DFT results

- MgAgZnAl2 [I4mm]: DFT (r2SCAN) reflectance at 450 nm 72 %, reflectance at 550 nm 70 %, reflectance at 633 nm 69 %, reflectance at 650 nm 69 %
- C18H24Au2Cl2N8P2 [P-1]: r²SCAN+rVV10 convex hull distance ΔE_hull 250 meV per atom, atomisation energy per atom 4.55 eV atom⁻¹, crystallographic density Dx 2.40 g/cc, ΔEf with SOC -0.076 eV atom⁻¹
- La4Ru2Ag3 [C2/c]: DFT (r2SCAN) La–Ru nearest-neighbor distance 2.41 Å, Ru–Ag nearest-neighbor distance 2.73 Å, NN Ag–Ag separation 2.80 Å
- Sc4SnTe4 [C2/m]: r²SCAN+rVV10 N(EF) 0.13 per eV per atom
- TaP2O7 [P21]: DFT (r2SCAN) average atomic basin volume of tantalum from Bader analysis 10.9 Å³, average atomic basin volume of phosphorus from Bader analysis 2.8 Å³, average atomic basin volume of oxygen from Bader analysis 16.5 Å³
- Y2Cu2O2TeSe [P4mm]: DFT (r2SCAN) convex hull distance ΔE_hull 67 meV per atom, atomisation energy per atom 5.41 eV atom⁻¹, crystallographic density Dx 6.46 g/cc, ΔEf with SOC -2.095 eV atom⁻¹
- MnHfBr6 [P-31c]: r²SCAN+U+rVV10 maximum spin moment within an atomic sphere 4.55 Bohr magnetons
- CsRbZnI4 [P21/m]: r²SCAN+rVV10 average atomic basin volume of cesium from Bader analysis 41.9 Å³, average atomic basin volume of rubidium from Bader analysis 29.9 Å³, average atomic basin volume of zinc from Bader analysis 15.1 Å³, average atomic basin volume of iodine from Bader analysis 54.1 Å³